Computed values

r2SCAN+rVV10 gives the band of the bend of OH bonded to Hf and Si (mixed with the Si-O stretch of O bonded to Hf and Si; 2 modes per cell) at the reacting site after the step O-HfBr3* + NH3 → O-HfBr2(NH2)* + HBr (earlier: HfBr4 binds at O-H and loses Br as HBr) on α-cristobalite SiO2(101) with a single-silanol density of 4.9 nm⁻² (lateral cell size 1.6 nm²) (remark: the product may have lower forms) a weight of the assigned motion in the band of 43 %.
RPBE//rev-vdW-DF2 gives HCOOH on Ru(10-15) with 1.2 DMBD nm⁻² preadsorbed (1.69 nm² cell, dmbd: 2,3-dimethylbutadiene) (remark: the same calculation in rev-vdW-DF2 missed its lab check on clean surfaces; an adsorbed state may be short-lived; the clean surface's cell may differ in width) a change in E_ads with respect to the pristine surface (positive = less strongly bound) of 0.04 eV.
HSE06 on r2SCAN geometries gives an In atom (bonded to 5 O; 3.43 Å from the defect) at an O vacancy holding one H (charge -1; as H on metal; the missing O was bonded to 2 In and 1 Ga; nearest metals In at 1.9 Å, In at 2.0 Å, Ga at 2.8 Å, In at 3.4 Å and In at 3.4 Å) in amorphous InGaO_x (In/Ga = 2/1) (remark: such values missed their lab check, which had only other elements; a learned potential made the glass; it may ionize in a larger cell; metals trap two of the electrons, and in HSE06 such forms are almost never as stable as charge +1; includes a lasting rearrangement of the glass) a ¹¹⁵In quadrupolar coupling constant C_Q of -287 MHz.
PBEsol on r2SCAN+rVV10 geometries gives WZ ZnO(0001) between (0001)-oriented rhenium plates with no voltage across them (8 cation planes thick, hcp Re strained to fit the film, single domain) (remark: not checked against measurements; an interface reacted; a band edge is near the Fermi level in r2SCAN+rVV10, so carriers may spill into the film) a through-thickness electric field in the film (positive along P, negative against it) of 3.9 MV/cm.
PBEsol + Kubo-Greenwood predicts that randomly placed Si vacancies in yttrium monosilicide (YSi) (space group Cmcm) (defect site fraction 6.2/100 overall, 12% on Si sites, FM initial guess, static ions, mean over x, y and z, σ = σ_↑ + σ_↓) (remark: spin mixing could raise it; relaxed without spin) has a ρ0 of 137 μΩ·cm and a residual resistivity per unit defect concentration of 22 μΩ cm per % of sites.
r2SCAN on HSE06 geometries gives a native O interstitial paired with Ti substituting for Ga in beta-gallia (charge 0, spin 1/2, on the Ga site with 6 O at a mean 2.00 Å, about C1 symmetry, nucleus: O with 1 Ti at 1.93 Å, 1 O at 1.97 Å and 1 Ga at 2.01 Å, part of the defect and with the most spin) (remark: this charge is never the stable one) a ¹⁷O quadrupole coupling constant of -6.91 MHz and an integrated spin magnetization in the atom's Voronoi volume of 0.576 electrons.
harmonic transition-state theory on optB88-vdW//rev-vdW-DF2 predicts that SiH4(ads) → SiH3(ads) + H(ads) on TaSi2(10-12) (Si termination, Br precoverage 7.9 nm⁻²) (simulation cell of 1.53 nm² in the surface plane) (remark: the same calculation in rev-vdW-DF2 missed its lab check on clean surfaces' barriers; the surface itself rearranges; it may split as it lands; the layer has a lower arrangement that the search missed; the layer rearranges into a higher form than its reference, and a lower one may exist; may include a further rebuilding of the surface; getting through the layer probably has a higher barrier) has a decadic logarithm of the forward rate coefficient in s⁻¹ at 200 °C of -6.0, a decadic logarithm of the forward rate coefficient in s⁻¹ at 300 °C of -3.3 and a decadic logarithm of the forward rate coefficient in s⁻¹ at 400 °C of -1.4.
r²SCAN predicts that interstitial Pt in wurtzite InN (space group P63mc) has a platinum Bader net charge at a total defect charge of +2 of 0.15 e and a platinum Bader net charge at a total defect charge of +1 of -0.13 e.
r²SCAN predicts that Ca on Hf's site next to Sn on Hf's site in monoclinic HfO2 (space group P21/c) (charge -2, atom: Sn with 6 O at 1.97 to 2.15 Å, part of the defect) has a ground-state Bader charge of Sn of 2.54 e.
PBEsol (partly with r2SCAN force constants) + T-matrix and Boltzmann transport gives N on O's site in ZnInGaO4 (space group R3m) (ordered model, (3 Ga + 1 Zn)-coordinated O site, charge -1, no free-carrier scattering, 1e20 defects/cm³, 300 K, relaxation-time approximation) (remark: the same calculation in r2SCAN missed its lab check on dopants that give free carriers; the defect's scattering is probably a little low; the real, disordered material conducts heat much less well) a phonon mean free path (MFP) at which cumulative κ reaches 50% of the total of 160 nm.
harmonic transition-state theory on optB88-vdW//rev-vdW-DF2 predicts that the reaction Ti(N(CH3)2)3(Cp)* → Ti(N(CH3)2)2(Cp)* + N(CH3)2* on Si-terminated C54-TiSi2(111) precovered with 7.7 CH3 per nm² (simulation cell of 1.82 nm² in the surface plane) (remark: the same calculation in rev-vdW-DF2 missed its lab check on clean surfaces' barriers; the barrier may be too high, as the path starts above the reactants' lowest state; the surface itself rearranges; the layer rearranges into a higher form than its reference, and a lower one may exist; may be too fast, as any rise to the separated fragments isn't counted) has a log10(reaction probability per collision from the gas) at 300 °C, site blocking by the layer ignored of -19.9.
r2SCAN+rVV10 gives B1-phase Zn0.67Mg0.33O with Ce occupying 2.08% of the cation sites and 2.08% of the cation sites vacant for charge compensation (stress-free, Zn30Mg16CeO48 SQS supercell, one configuration) a cell volume per cation of 19.25 Å^3.
r2SCAN+rVV10 predicts that a parallel bilayer of GaSe-type InS on SnSe2 sliding from AbC AbbA to AbC BccB stacking (stacking written from the bottom layer up, anion sites capitalized, lattice mismatch fully accommodated by strain) (remark: not checked against measurements) has an in-plane lattice parameter a of 3.836 angstrom, an in-plane strain εxx = εyy of the SnSe2 layer of 0.53 %, a biaxial strain of the GaSe-type InS layer of -0.52 %, a change in the electrostatic potential jump, upper minus lower vacuum of -8.3 mV, a magnitude of ΔP_2D/2 on switching (out-of-plane dipole per unit area) of 0.037 pC/m and an interlayer binding energy (in AbC BccB stacking) of 15.33 meV/Å².
LAK on r2SCAN geometries predicts that an In atom (bonded to 5 O; 2.95 Å from the defect) at an O vacancy holding two H (charge 0; as two H on metals; the missing O was bonded to 2 In and 1 Zn; nearest metals Zn at 1.9 Å, In at 2.2 Å, In at 2.4 Å, Zn at 3.2 Å and In at 3.4 Å) in amorphous InZnO_x (In/Zn = 5/1) (remark: such values missed their lab check, which had only other elements; a learned potential made the glass; the structure isn't a minimum in HSE06) has a ¹¹⁵In quadrupolar coupling constant C_Q of -154 MHz.
r2SCAN with HSE06 band edges gives F substituting for P in ordered Ga0.25Al0.75P (space group P-43m) (chemically ordered alloy, elemental reservoirs (Δμi = 0 for all species)) (remark: not checked against measurements) a defect formation enthalpy with the Fermi energy at midgap of -1.12 eV and a thermodynamically stable charge state at EF = E_VBM + Eg/2 of 0.00 e.
r2SCAN ΔSCF on r2SCAN+rVV10 geometries gives a Ti atom (in Cl3Ti; bonded to 3 Cl, and to 3 O of the surface) of reacted TiCl4 (split into Cl3Ti (on In and O) and Cl (on In)) on bare bixbyite In2O3(111) (coverage 0.56 per nm²) (remark: its lab check passed, but had no case like this; its calibration, in a metal, may not carry over; other products may be lower; less sure, as electrons probably drifted into a level that the hole pulls down; less sure for a transition metal in a compound) an EB(Ti 2p3/2) (adsorbate-free surface E_vac = 0, calibrated to one experimental line) of 463.01 eV.
HISS gives an O vacancy with added H near the interface of amorphous Al2O3 on β-Ga2O3(-201) (6.0 Å into the β-Ga2O3 from interface 1) (remark: one site in one model; the passivant doesn't stay bonded at the defect; not checked against measurements) a binding energy of H relative to a free H atom (positive if bound), charge state +2 before and after binding of 1.23 eV.
r2SCAN with semicore states gives an O atom (bonded to 2 In and 1 Ga at 1.87 to 2.18 Å) in amorphous mixed oxide of indium, gallium and zinc in the atomic proportions 1:4:1 (defect-free quenched configuration #6) (remark: such values missed their lab check; a learned potential made the glass) a ¹⁷O C_Q of 5.33 MHz.
r²SCAN predicts that Sr substituting for La paired with Si substituting for La in hexagonal lanthanum(III) oxide (space group P-3m1) (charge 0, atom: Sr with 7 O at 2.41 to 2.90 Å, part of the defect) has a ground-state Bader charge of Sr of 1.58 e.
r2SCAN+rVV10 predicts that the reaction As-As + HCl → As-Cl + H-As of one molecule with one As-As bond in As2Se3 in non-crystalline form (at one 2.5 Å bond picked as typical, with the attacked As bonded to 2 Se and 1 As, and the leaving As to 2 Se and 1 As at angles of 89° and 101° to the bond, with the molecule beside it, before it reacts) (remark: a learned potential made the glass) has a net charge on the attacked As by Bader partitioning of 0.30 e, a Bader effective charge of the departing As atom of 0.37 e, a QTAIM charge of the molecule's Cl atom of -0.43 e and a partial charge (Bader) on the transferred H of 0.32 e.
transition-state theory on rev-vdW-DF2//r2SCAN+rVV10 predicts that the etch step (*N)3SiF + FNO(g) → (*N)2SiF2 + *N(NO) (FNO breaking the Si-N back bond) on amorphous Si3N4 with surface concentrations [F] = 4.3 nm⁻² and [NH] = 4.3 nm⁻² (at the silicon atom that originally has one 1.58 Å Si-F bond and 1.73, 1.77 and 1.80 Å Si-N bonds, losing the 1.77 Å bond, 1.16 nm² per cell) (remark: r2SCAN+rVV10 missed its lab check on barriers; a lower path may exist; its edge-sharing tetrahedra may be unusually reactive; one patch of a glass that a learned potential made; one site of one small amorphous model; the saddle may be that of another motion; the surface is metastable, as it has a lower form) has a log10 of the forward rate per vacant site (s⁻¹) from the gas at a reactant partial pressure of 1 Torr and 25 °C of -2.1, a log10 of the forward rate per vacant site (s⁻¹) from the gas at a reactant partial pressure of 1 Torr and 250 °C of -0.9, a log10 of the forward rate per vacant site (s⁻¹) from the gas at a reactant partial pressure of 1 Torr and 600 °C of 0.0, a base-10 logarithm of the first-order rate constant in s⁻¹ for reaction of the adsorbed reactant at 25 °C of 2.2, a base-10 logarithm of the first-order rate constant in s⁻¹ for reaction of the adsorbed reactant at 250 °C of 6.1 and a base-10 logarithm of the first-order rate constant in s⁻¹ for reaction of the adsorbed reactant at 600 °C of 8.1.
PBEsol + Landauer transport gives the fcc Ir Σ3(111)[1-10] symmetric tilt GB (coherent twin) with Mg solute (substitutional solute on the Ir site, 1.3 atoms nm⁻²) (remark: the same calculation in r2SCAN missed its lab check on pure metals' clean boundaries; may not be converged) an excess specific resistance relative to the clean boundary of 0.113 fΩ m², a specific resistance (resistance × area) of 0.209 fΩ m², a mean probability of electron backscattering at the interface of 28.6 % and a G/A (Landauer) of 1.367 ×10¹⁵ S/m².
optB88-vdW//rev-vdW-DF2 gives the elementary step (CH3C5H4)* + O* → cyclo[C(CH2)CHCHCHCH]* + OH* on the Rh(100) surface (remark: the same calculation in rev-vdW-DF2 missed its lab check) an energy barrier measured from the isolated adsorbed reactants of 0.82 eV.
HSE06 ΔSCF on r2SCAN+rVV10 geometries gives a C atom (in C3H7AlO; bonded to 3 H and C; 0.7 Å above the adsorbate-free surface's top heavy atom) of the adsorbed product of the step O-H* + O-AlMe(OiPr)* → (O)2Al(OiPr)* + CH4 (earlier: AlMe2(OiPr) monomer binds at O-H and loses Me as CH4) on am-Ta2O5 with a surface OH concentration of 4.7 per nm² (θ = 0.79 nm⁻²) (remark: its lab check passed, but had no case like this; one small patch, and a learned potential made the glass; the surface is metastable, as it has a lower form; the product may have lower forms) an EB(C 1s) (adsorbate-free surface E_vac = 0, calibrated to one experimental line) of 289.30 eV.
TASK on r2SCAN geometries gives bulk GaP (F-43m) in which 3.12% of the gallium sites are occupied by scandium (impurity density 7.7×10²⁰ cm⁻³) (non-SOC calculation, ordered array of neutral impurities, host at its undoped r2SCAN lattice constants) (remark: not checked against measurements) a ratio of free-carrier concentration in the host bands to dopant concentration of 0.00.
HSE06 gives N on O's site in α-quartz GeO2 (space group P3121) (net spin 2 μB at charge +1 and 1 μB at charge 0) (remark: the same atoms are lower as another defect; from an extrapolated curve; such barriers missed their lab check, and real ones can be far lower) a height of the crossing point above the initial-state minimum in the configuration coordinate diagram, electron capture at q = +1 of 0.82 eV and a hole capture barrier Eb (classical, CCD, initial charge state q = 0) of 0.00 eV.
r²SCAN gives a Ga atom (bonded to 4 O; 3.95 Å from the defect) at interstitial H (charge -1; as a hydroxyl; nearest metals Zn at 2.6 Å, Zn at 2.7 Å, Ga at 2.7 Å, In at 2.8 Å and Ga at 2.9 Å) in amorphous mixed oxide of indium, gallium and zinc in the atomic proportions 1:3:2 (remark: such values missed their lab check; a learned potential made the glass; metals trap two of the electrons, and in HSE06 such forms are almost never as stable as charge +1) a ⁷¹Ga C_Q of 17.4 MHz and an asymmetry ηQ of the quadrupole coupling tensor of 0.55.
RPBE-D3//r2SCAN+rVV10 gives AlEt3 adsorbed on Ge(100)-(2×1), with one OH and one H on each dimer, and every OH on the same side of the row (coverage 0.78 per nm², reacted: split into AlC4H11O (with OH from the surface, on O) and C2H5 (on Ge), 1 Al-C bond opened) (remark: not checked against measurements; counts from the monomer, though the vapour can be largely dimers; other products may be lower) a reactive chemisorption energy, gas-phase reference (negative = exothermic) of -2.46 eV.
r2SCAN on r2SCAN+rVV10 geometries gives the reaction Si-H + H2 → Si-H + H2 of one molecule with one Si-H bond in hydrogenated silicon-rich silicon nitride (SRN, a-SiN:H, H atomic fraction 13%) represented by Si52N56H16 (one typical 1.48 Å Si–H bond, bonded neighbours: 1 H and 3 N for the target Si, 1 Si for the outgoing H) (remark: barely checked against measurements; the glass is a bond-switching model; other bonds change too; probably about 0.2 eV too low, to judge by coupled cluster on molecules) an ETS (vs. free gas + empty glass) of 2.54 eV and an E_act with respect to the molecule's most favorable state next to the bond of 2.52 eV.
LAK with a full core hole on r2SCAN geometries gives an O atom (of a hydroxyl; neighbours Zn at 2.04 Å (which has 4 O), Zn at 2.05 Å (4 O), Zn at 2.12 Å (4 O); H at 0.979 Å; 0.98 Å from the defect) at interstitial H (charge +1; as a hydroxyl; nearest metals Zn at 2.3 Å, Zn at 2.4 Å, Ga at 2.5 Å, Zn at 2.5 Å and Zn at 2.5 Å) in amorphous Ga-Zn oxide (Ga:Zn = 1:2) (1 eV broadening, energy scale calibrated to ZnO's measured peak) (remark: such values missed their lab check; a learned potential made the glass) an O K-edge XANES onset energy at σ = 0.25 Mb of 533.71 eV, a centroid energy of the O K-edge absorption spectrum between 528 and 548 eV of 539.25 eV, an O K-edge NEXAFS peak position (1st of 2) of 536.7 eV and an energy of the 2nd of 2 peaks in the O K-edge XANES of 538.9 eV.
HSE06 gives Mg substituting for Al paired with Be substituting for Al in aluminium nitride (AlN) (charge 0, spin 1, about C1 symmetry, nucleus: Al with 4 N at 1.83 to 1.89 Å, 1.89 Å from the atom with the most spin) (remark: the sign means little, as η is near 1) a ²⁷Al CQ of 5.21 MHz and an asymmetry of the EFG tensor of 0.91.
harmonic transition-state theory on optB88-vdW//rev-vdW-DF2 gives the reaction Ni(cyclo[CCHCHCHCH])(Cp)* → Ni(Cp)* + cyclo[CCHCHCHCH]* on Al/Ni-terminated NiAl(110) (remark: the same calculation in rev-vdW-DF2 missed its lab check on barriers; an adsorbate's ring lies on the surface, and has nearly left its metal; the saddle has no imaginary mode on a rigid slab) a decadic logarithm of the forward rate coefficient in s⁻¹ at 200 °C of 8.7, a decadic logarithm of the forward rate coefficient in s⁻¹ at 300 °C of 9.4 and a decadic logarithm of the forward rate coefficient in s⁻¹ at 400 °C of 9.8.